When SrRuIrSi2 (space group I-4m2) is calculated with r²SCAN, the volume is 18.1 Å³/atom.